Simulation summary

compound & symmetry & case & functional & remark & ΔE$_f$ [eV atom⁻¹] & experiment \\
\hline
C$_{17}$H$_{15}$AsO$_4$ & P1 & - & r2SCAN+D3(BJ) & - & -0.18 & - \\
ZrW3CrN5 & R3m & - & TM & doubtful: it includes the strain energy of another functional's geometry & -0.39 & - \\
BaRa$_2$Al$_3$Si$_3$H$_3$ & R3 & - & DFT-PBEsol & - & -0.42 & - \\
LiGaCl$_4$ & I$\bar{4}$ & - & PET-MAD-S 1.6 (machine-learned potential) & - & -1.62 & - \\
SrPtGa$_2$Si & I4mm & - & PET-MAD-S 1.6 (machine-learned potential) & - & -0.75 & - \\
TiNi$_2$Zn$_3$ & P4/mmm & - & DFT-HSE06 & doubtful: it includes the strain energy of another functional's geometry & -0.19 & - \\
SnSi4Ge4C & Cm & - & AM05 & doubtful: it includes the strain energy of another functional's geometry & 0.21 & - \\
Be3Pb4S3Se4 & R3m & - & DFT-PBEsol & - & -0.41 & - \\
In$_3$Se$_3$S & R$\bar{3}$m & - & DFT-HSE06 & - & -0.55 & - \\
Ta$_5$WV$_4$ & P4/mmm & - & r2SCAN+rVV10 & - & 0.01 & - \\
PtCoNiSi6 & Imm2 & - & DFT (LDA) & doubtful: it includes the strain energy of another functional's geometry & -0.53 & - \\
Tl2GeBr3Cl2I & Cm & - & DFT-PBEsol & - & -0.80 & - \\
W$_3$Zn$_3$O$_8$ & R$\bar{3}$m & - & DFT-r2SCAN & - & -1.64 & - \\
Be$_2$HgSSe$_2$ & Cmc2$_1$ & - & DFT-HSE06 & - & -0.73 & - \\
V$_2$Mn$_3$Al & P4/mmm & - & r2SCAN-L & doubtful: it includes the strain energy of another functional's geometry & -0.28 & - \\
AuHg$_2$InS$_4$ & Cm & - & DFT-HSE06 & doubtful: it includes the strain energy of another functional's geometry & -0.28 & - \\
CdZn$_4$S$_2$Se$_3$ & Imm2 & - & revTPSS & doubtful: it includes the strain energy of another functional's geometry & -0.63 & - \\
Hf$_4$C$_2$AsSe & P$\bar{6}$m2 & - & DFT-PBEsol & - & -1.17 & - \\
Nb$_3$WO$_6$ & R3 & - & DFT-PBEsol & - & -2.11 & - \\
Zr$_4$HfC$_4$ & I4/m & - & DFT-r2SCAN & - & -0.99 & - \\
Au$_4$Hg$_3$ & Immm & - & optB88-vdW & doubtful: it includes the strain energy of another functional's geometry & -0.07 & - \\
MoS$_2$ & C2/m & - & optB88-vdW & doubtful: it includes the strain energy of another functional's geometry & -0.89 & MoS2 (molybdenite, C7, P63/mmc): formation enthalpy = -276.1 kJ/mol (298.15 K) \\
ordered In$_{0.5}$Al$_{0.5}$Te & I4/mcm & relaxed from C2/c & PET-MAD-S 1.6 (machine-learned potential) & - & -0.48 & - \\
Ni$_3$CuAl$_6$ & P3m1 & - & DFT-PBEsol & - & -0.54 & - \\
LaZrAgN & Cmcm & - & SevenNet-l3i5 (machine-learned potential) & - & -0.89 & - \\
Ti$_2$HgBr$_4$ & C2/m & - & TM & doubtful: it includes the strain energy of another functional's geometry & -1.12 & - \\
BaZrPI & R3m & - & MACE-MPA-0 (machine-learned potential) & - & -1.05 & - \\
Cs3NaSe4 & Immm & - & DFT-HSE06 & - & -1.01 & - \\
Nb$_2$Mo$_3$Se$_{10}$ & Cm & - & r2SCAN+D3(BJ) & - & -0.85 & - \\
Hg$_2$BeTe$_3$ & P$\bar{3}$m1 & - & PET-OMat-S (machine-learned potential) & - & 0.06 & - \\
HfPd$_8$ & I4/mmm & - & r2SCAN+rVV10 & - & -0.46 & - \\
CdCN$_2$ & R$\bar{3}$m & - & RPA@r2SCAN & - & 0.11 & - \\